DFT-PBEsol predicts that Co3PtPd8Ni4 (R3m) (at 8 GPa) has a magnetic moment of 0.68 μB per atom. LAK predicts that siderite (FeCO3) (R-3c) (+0.8% biaxial strain in the (0001) plane) has a magnetic moment of 0.80 μB per atom. DFT-PBEsol gives FePtNi2 (Pmma, #51) a magnetic moment of 1.17 μB per atom. PBE+U predicts that SrGd2Nb2O9 (Cmc21, #36) has a magnetic moment of 0.00 μB per atom. DFT-PBEsol gives Ta2Cr3CN4 (Amm2, #38) a magnetic moment of 0.04 μB per atom. vdW-DF-cx gives MoRhCo2 (P3m1, #156) a magnetic moment of 0.61 μB per atom. vdW-DF2 predicts that VW2NbS8 (P3m1, #156) has a magnetic moment of 0.07 μB per atom. DFT-PBEsol gives TiOHCl (Pmm2) (+1.6% biaxial strain in the (001) plane) a magnetic moment of 0.31 μB per atom. DFT-PBE gives TiFe2Sn3Bi (Pnma, #62) a magnetic moment of 0.00 μB per atom. DFT (LDA) predicts that PdNi2 (P63/mmc) has a magnetic moment of 0.45 μB per atom. SCAN predicts that Fe5Rh4Co (P4/m, #83) has a magnetic moment of 2.21 μB per atom. DFT-PBE predicts that MgCoTi2O6 (R3, #146) (under uniaxial strain of +1.2% in the [1-100] direction) has a magnetic moment of 0.30 μB per atom.